Computed values

Task: estimate the DFT (LDA) result for MoTeO6 in Pmn2_1, #31 (remark: doubtful: it includes the strain energy of another functional's geometry).
Answer: formation energy from the elements -1.46 eV per atom